Simulation summary

| Compound | Symmetry | System | Functional | Remark | Result | measured |
|---|---|---|---|---|---|---|
| GaAlTeS | P3m1 | Bi substituting for Te, 1 in 9 | DD-r2SCANH | doubtful: the k-mesh, or the interpolation on it, may be too coarse | calculated largest gap near EF 0.592 eV; net spin magnetisation per cell 1 μ_B; maximum local spin moment 0.207 μ_B | - |
| CuC2N3 | Cmcm | iridium at the copper position (Ir_Cu), 1 in 6 | rVV10 | - | substitutional energy 2.8 eV | - |
| Cd3S2Te | Imm2 | (010) surface, 12.8 Å film | DFT (PBEsol) | - | specific surface energy 0.4 J/m² | - |
| alpha-As2Te3 | - | - | HSE06 hybrid DFT | - | calculated largest gap near EF 0.766 eV; calculated HOMO-LUMO energy gap ΔEHL 0.766 eV | band gap 1.0 eV (monoclinic, 0 K) |
| Sc3Te4 | Cmmm | Cl substituting for Te (5-fold site), 1 in 16 | DFT (PBEsol) | - | density of states N(E) averaged over approximately EF ± 0.4 eV 0.424 states/eV per atom | - |
| HfSeTe | C2/m | - | optB88-vdW | doubtful: the average over energy may be far from the value at the Fermi level itself, and can even change the other way | density of states N(E) averaged over approximately EF ± 0.4 eV 0.150 states/eV per atom | - |
| paramontroseite VO2 | - | manganese at the vanadium position (Mn_V), 12.5% Mn | r2SCAN meta-GGA | - | density of states N(E) averaged over approximately EF ± 0.4 eV 0.357 states/eV per atom; spin polarisation near the Fermi level 99.48 %; net spin magnetisation per cell 10 μ_B; maximum local spin moment 3.127 μ_B | - |
| LiGaI4 | I-4 | neutral lithium vacancy (V_Li), 48-atom cell | B3PW91 | - | calculated largest gap near EF 3.267 eV; net spin magnetisation per cell 1 μ_B; maximum local spin moment 0.134 μ_B | - |
| Pb2CGe(11-20) surface | R3m | 6.1 Å film | DFT-LDA | - | density of states N(E) averaged over approximately EF ± 0.2 eV 0.350 states/eV per atom | - |
| Mg3PdZn | C2/m | - | DFT (PBEsol) | - | Debye temperature from elastic wave velocities 294.6 K | - |
| AgZn4(001) surface | C2/m | 16.5 Å film | HSE06 hybrid DFT | - | electron work function 4.0 eV | - |
| α-Zn3V2O8 | - | platinum at the vanadium position (Pt_V), 1 in 4 | AM05 | - | net spin magnetisation per cell 1 μ_B; maximum local spin moment 0.417 μ_B | - |
| Cd3HgZn4S8 | Pm | neutral Cd vacancy (site 1 of 3), 32-atom cell, from the pure elements | DFT (PBEsol) | - | ΔEf 3.6 eV | - |
| CaZrO3(010) surface | Cmcm | 20.7 Å film | HSE06 hybrid DFT | - | calculated direct band gap 2.672 eV | - |
| ordered Cd0.6Hg0.4S0.4Te0.6 | R3m | - | DFT (PBEsol) | - | lowest ω_opt(Γ) (< 0 if imaginary) 16.35 cm-1 | - |
| Ta2MoSi2C5 | P3m1 | boron at the silicon position (B_Si) (site 1 of 2), 1 in 8 | r2SCAN-L | - | density of states N(E) averaged over approximately EF ± 0.4 eV 0.431 states/eV per atom | - |